Simulation summary

r²SCAN molecular dynamics gives the recoil ejection of NH3 from the surface of initially bare TiN(100), then modified (added H: 22.4 per nm²) (kick along the outward normal to the group NH3 as a whole, which has 1 N-Ti bond to the surface and whose N lies 0.64 Å below the highest atom, 0.71 nm² cell at 0 K) (remark: not checked against measurements; may be off, as the trajectory didn't conserve energy well) an outward kinetic energy left to the NH3 once it has escaped (estimated after a recoil of 1.163 eV) of 0.01 eV.